{"formula": "a-Si3N4 surface bearing 4.3 NH2 groups and 4.3 NH groups per nm²", "case": "reaction N-H* + Ni(dmap)2 → N-Ni(dmap)* + Hdmap (Ni(dmap)2 = bis(1-dimethylamino-2-propoxo)nickel), 2.33 nm² supercell, gas pressure 10 Pa", "xc": "transition-state theory on HSE06-D3(BJ)//r2SCAN+rVV10", "remark": "r2SCAN+rVV10 missed its lab check on sticking probabilities; a lower, reacted state exists; a structure isn't fully relaxed; an upper limit; its edge-sharing tetrahedra may be unusually reactive; its electronic state is in doubt; one patch of a glass that a learned potential made; the slab has a lower form", "lg(r_net / s⁻¹) per site, competing pathways excluded, T = 150 °C": 0.2, "lg(r_net / s⁻¹) per site, competing pathways excluded, T = 250 °C": 0.4, "lg(r_net / s⁻¹) per site, competing pathways excluded, T = 350 °C": 0.2, "lg(r_net / s⁻¹) per site, competing pathways excluded, T = 450 °C": 0.1}
{"formula": "F-terminated amorphous HfO2 (6.7 F nm⁻²)", "case": "reaction MoO2Cl2 → MoO2Cl* + Cl* (with one of the surface's O pulled off it and onto the Mo in the product's settled form), 1.19 nm² supercell, gas pressure 10 Pa", "xc": "transition-state theory on ωB97M-V//r2SCAN+rVV10", "remark": "r2SCAN+rVV10 missed its lab check on sticking probabilities; includes a rearrangement of the surface; one patch of a glass that a learned potential made; the product can fall back, so it assumes a further step that takes 1 s; the slab has a lower form", "lg(r_net / s⁻¹) per site, competing pathways excluded, T = 150 °C": 4.3, "lg(r_net / s⁻¹) per site, competing pathways excluded, T = 250 °C": 4.2, "lg(r_net / s⁻¹) per site, competing pathways excluded, T = 350 °C": 2.4, "lg(r_net / s⁻¹) per site, competing pathways excluded, T = 450 °C": 0.2}
{"formula": "bare W-terminated (0001) WC", "case": "reaction Ru(dmbd)(CO)3 → C9H9O3Ru* + H* (by C-H scission; Ru(dmbd)(CO)3 = tricarbonyl(2,3-dimethylbutadiene)ruthenium), 0.88 nm² supercell, gas pressure 10 Pa", "xc": "transition-state theory on rev-vdW-DF2//r2SCAN+rVV10", "remark": "this method missed its lab check on sticking probabilities; a lower path may exist; crowded by its periodic images; with estimated vibrations", "lg(r_net / s⁻¹) per site, competing pathways excluded, T = 150 °C": 4.2, "lg(r_net / s⁻¹) per site, competing pathways excluded, T = 250 °C": 4.1, "lg(r_net / s⁻¹) per site, competing pathways excluded, T = 350 °C": 4.1, "lg(r_net / s⁻¹) per site, competing pathways excluded, T = 450 °C": 4.1}
{"formula": "a-MoO3 with 4.1 OH/nm² (Mo native oxide model)", "case": "reaction Ru(tmm)(CO)3 → Ru(tmm)(CO)2* + CO (Ru(tmm)(CO)3 = tricarbonyl(trimethylenemethane)ruthenium) at a full inhibitor layer of ethanol (bound by EtOH + OH* → C2H5O* + H2O; 3.4 per nm²), less one molecule per cell,, 1.46 nm² supercell, gas pressure 10 Pa", "xc": "transition-state theory on rev-vdW-DF2//r2SCAN+rVV10", "remark": "not checked against measurements; from a constrained structure, not a true saddle; one patch of a glass that a learned potential made; with estimated vibrations", "lg(r_net / s⁻¹) per site, competing pathways excluded, T = 150 °C": -12.0, "lg(r_net / s⁻¹) per site, competing pathways excluded, T = 250 °C": -9.7, "lg(r_net / s⁻¹) per site, competing pathways excluded, T = 350 °C": -8.0}
{"formula": "bare Ru(0001)", "case": "reaction [C2H3O2]* + TiCl4 → Cl* + [C2H3O2]TiCl3* at a full inhibitor layer of acetic acid (bound by AcOH → C2H3O2* + ½ H2; 7.6 per nm²), less one molecule per cell,, 1.57 nm² cell, gas at 10 Pa", "xc": "transition-state theory on optB88-vdW//r2SCAN+rVV10", "remark": "not checked against measurements; from a constrained structure, not a true saddle; the product can fall back, so it assumes a further step that takes 1 s; with estimated vibrations", "lg(r_net / s⁻¹) per site, competing pathways excluded, T = 150 °C": 2.3}
{"formula": "clean (111) surface of copper", "case": "reaction Ru(PhEt)(Et-chd) → Ru(PhEt)* + Et-chd* (Ru(PhEt)(Et-chd) = (1-ethyl-1,4-cyclohexadiene)(ethylbenzene)ruthenium), 1.48 nm² supercell, gas pressure 10 Pa", "xc": "transition-state theory on rev-vdW-DF2//r2SCAN+rVV10", "remark": "this method missed its lab check on sticking probabilities; a by-product's leaving isn't counted; a higher saddle may lie on the way; its electronic state is in doubt; the path was followed in a higher electronic state; the product can fall back, so it assumes a further step that takes 1 s; the saddle covers only part of the step; the saddle may be that of another motion", "lg(r_net / s⁻¹) per site, competing pathways excluded, T = 150 °C": -1.9, "lg(r_net / s⁻¹) per site, competing pathways excluded, T = 250 °C": -1.4, "lg(r_net / s⁻¹) per site, competing pathways excluded, T = 350 °C": -1.6, "lg(r_net / s⁻¹) per site, competing pathways excluded, T = 450 °C": -2.9}
{"formula": "bare C54-TiSi2(001)", "case": "reaction [C5H4N]* + HfCl4 → Cl* + [C5H4N]HfCl3* at a full inhibitor layer of pyridine (bound by pyridine → C5H4N* + H*; 3.8 per nm²), less one molecule per cell,, 1.57 nm² cell, gas at 10 Pa", "xc": "transition-state theory on rev-vdW-DF2//r2SCAN+rVV10", "remark": "not checked against measurements; a lower path may exist; from a constrained structure, not a true saddle; the product can fall back, so it assumes a further step that takes 1 s; the slab has a lower form; the top may be a constrained point on the way into the layer; with estimated vibrations", "lg(r_net / s⁻¹) per site, competing pathways excluded, T = 150 °C": -22.8, "lg(r_net / s⁻¹) per site, competing pathways excluded, T = 250 °C": -18.4, "lg(r_net / s⁻¹) per site, competing pathways excluded, T = 350 °C": -15.6}
{"formula": "amorphous SiO2 with 4.1×10¹⁴ OH/cm²", "case": "reaction RuCpEt(CO)2 → Ru(C5H5)Et(CO)* + CO (RuCpEt(CO)2 = dicarbonyl(cyclopentadienyl)(ethyl)ruthenium) at a full inhibitor layer of acetic acid (bound by AcOH + OH* → C2H3O2* + H2O; 3.4 per nm²), less one molecule per cell,, 1.45 nm² supercell, gas pressure 10 Pa", "xc": "transition-state theory on ωB97M-V//r2SCAN+rVV10", "remark": "not checked against measurements; an unconfirmed saddle; one patch of a glass that a learned potential made; the separated products may be too high; the slab has a lower form; with estimated vibrations", "lg(r_net / s⁻¹) per site, competing pathways excluded, T = 150 °C": -16.5, "lg(r_net / s⁻¹) per site, competing pathways excluded, T = 250 °C": -13.5, "lg(r_net / s⁻¹) per site, competing pathways excluded, T = 350 °C": -11.5}